DFT results

* diamond cubic Si, Ta_{Si} defect, charge 0, spin 1/2, about D2d symmetry, nucleus: Si with 4 Si at 2.36 Å, 6.66 Å from the atom with the most spin, mean of 8 alike: PBEsol on HSE06 geometries (remark: the isotropic part lacks core polarization) ²⁹Si Fermi contact term -3.58 MHz, silicon-29 dipolar hyperfine coupling constant (A∥ − A_iso)/2 -0.05 MHz